Computed values

K3RbGe2As4 (Cm)
functional: r2SCAN
wavenumber of the lowest-lying optical phonon at the Brillouin zone centre (negative if imaginary): 59.63 cm⁻¹

orthorhombic Sc₂OS₂ (No. 36)
functional: MACE-MPA-0+D3(BJ) (machine-learned potential)
enthalpy of formation: -2.57 eV atom⁻¹

Zr4S2Te5Se (P1)
functional: r2SCAN+D3(BJ)
average distance d_avg from Te to the 3 nearest atoms: 2.910 Å

monoclinic MgCd₂PbSSe₃ (No. 6)
functional: r2SCAN
m_e*: 0.25 mₑ

rhombohedral LaYO₂ (No. 166), at p = 1.5 GPa
functional: PBEsol
cell volume per atom: 20.1 Å^3/atom

K2PtSe2 (Immm)
functional: r2SCAN
unit cell dimension a: 3.763 Å
unit-cell edge length b: 7.405 Å
length of lattice vector c: 9.713 Å
calculated density: 5.291 g/cm3
avg. NN distance r_NN: 2.833 Å
minimum first-shell distance around K: 3.345 Å

Zr4Ta4Se3S (I4mm)
functional: r2SCAN
DOS within ~0.4 eV of E_F: 0.482 states/eV per atom

InGaSbAs (P4/nmm)
functional: r2SCAN
cell volume per atom: 23.9 Å^3/atom

monoclinic Mg₂Si₂Bi₃Sb (No. 5)
functional: r2SCAN
compression modulus: 42 GPa

hexagonal BaNi (No. 194)
functional: r2SCAN
cell volume per atom: 27.1 Å^3/atom

Ag2SiS3 (Cmc21)
functional: LDA
m_e*: 0.19 mₑ

KRbI2O6 (Pm)
functional: LDA
remark: doubtful: it includes the strain energy of another functional's geometry
mixing energy relative to RbIO₃ and KIO₃ in the Pmn21 structure: 0.779 meV per atom

BaMnPF (P4/nmm)
functional: r2SCAN
enthalpy of formation: -2.13 eV atom⁻¹

monoclinic Li₂CdThTe₄ (No. 10)
functional: HSE06
computed VBM–CBM gap: 1.31 eV

tetragonal Zr₃Sc₃Ru₂Pt₄ (No. 139)
functional: SG4
DOS within ~0.4 eV of E_F: 0.633 states/eV per atom

orthorhombic Ni₅Ag₃ (No. 65)
functional: PBEsol+DMFT
computed VBM–CBM gap: 0.00 eV

BaAu2SiTe3Se (P1)
functional: r2SCAN+SOC
computed smallest direct gap: 1.030 eV

rhombohedral CaSnO₃ (No. 161)
functional: PBEsol0
computed smallest direct gap: 5.121 eV

Ca2GaSn (Amm2)
functional: r2SCAN
DOS within ~0.2 eV of E_F: 0.287 states/eV per atom
mean carrier speed at the Fermi energy: 4.801 10⁵ m/s
direction-averaged ω_p: 2.555 eV
directionally averaged resistivity–mean free path product: 41.06 10⁻¹⁶ Ω m²

monoclinic BaSrLa₂Zn₄Si₄ (No. 12)
functional: HSE06
cell volume per atom: 24.1 Å^3/atom

tetragonal Hf₂Zr₃Zn (No. 123)
functional: r2SCAN
unit cell dimension a: 3.216 Å
length of lattice vector c: 12.49 Å
calculated density: 8.943 g/cm3
avg. NN distance r_NN: 3.039 Å

Sn2GeSi6C (Cm)
functional: r2SCAN
enthalpy of formation: 0.30 eV atom⁻¹

hexagonal Ca₃IrAl₃Si₂ (No. 189)
functional: MACE-MPA-0 (machine-learned potential)
single-crystal elastic constant C44: 71.07 GPa
isotropic Poisson ratio (VRH): 0.235
polycrystalline longitudinal sound velocity: 5.947 km s⁻¹
shear sound speed (polycrystalline): 3.501 km s⁻¹
Debye temperature from elastic wave velocities: 426.1 K

Sn2Se3 (C2/m)
functional: HSE06
DOS within ~0.4 eV of E_F: 0.395 states/eV per atom

monoclinic Rb₂H₂S (No. 15), using the K₂H₂S cell parameters
functional: r2SCAN+D3(BJ)
average high-frequency dielectric constant: 3.304
long-wavelength refractive index n_∞ averaged over polarisation directions: 1.818

tetragonal YSc₂In₃ (No. 123)
functional: r2SCAN
DOS within ~0.2 eV of E_F: 0.555 states/eV per atom
direction-averaged ω_p: 3.055 eV
basal-plane Drude plasma energy ħω_p: 3.314 eV
ħω_p,c: 2.457 eV
directionally averaged resistivity–mean free path product: 25.14 10⁻¹⁶ Ω m²
ρ_0λ within the basal plane: 21.99 10⁻¹⁶ Ω m²

3R-Lu₂CCl₂
functional: r2SCAN+D3(BJ)
unit cell dimension a: 3.579 Å
length of lattice vector c: 27.12 Å
calculated density: 7.167 g/cm3
avg. NN distance r_NN: 2.536 Å
minimum first-shell distance around C: 2.435 Å
maximum distance from C to its first-shell neighbors: 2.435 Å
experiment: a = 3.602, c = 27.16 Å (3R)

monoclinic Rb₂TeBr₄I₂ (No. 12)
functional: SCAN
remark: doubtful: it includes the strain energy of another functional's geometry
enthalpy of formation: -1.23 eV atom⁻¹

NiAu2Si (I-4m2)
functional: PBEsol
DOS within ~0.2 eV of E_F: 0.496 states/eV per atom
mean carrier speed at the Fermi energy: 4.169 10⁵ m/s

orthorhombic InAl₂P₃ (No. 44), (001)-plane biaxial strain: +1.2%
functional: GFN1-xTB (tight binding)
energy difference ΔE with respect to the unstrained lattice: 1.848 meV per atom
mean in-plane stress (negative in compression): 1.069 GPa

orthorhombic MgCd₃Se₂Te₂ (No. 38)
functional: r2SCAN+D4
cell volume per atom: 31.0 Å^3/atom

rhombohedral CdIn₂GeO₆ (No. 148)
functional: PBEsol
m_e*: 0.17 mₑ